[DD-r2SCAN] rutile GeO2 [P42/mnm], vacancy of O next to a vacancy of O, in its lowest form at each charge (remark: the supercell may bias an open shell's anisotropy; not checked against measurements): minimum eigenvalue of the elastic dipole tensor P(q = +1), electron chemical potential at the VBM (positive for a defect that expands the host) = -8.1 eV, middle principal elastic dipole moment at charge +1, Fermi level at VBM (sign convention: positive expands the crystal) = 8.6 eV, P_1 in the +1 charge state for E_F = E_v (elastic dipole principal values ordered P_1 ≥ P_2 ≥ P_3, positive for dilatation of the crystal) = 12.2 eV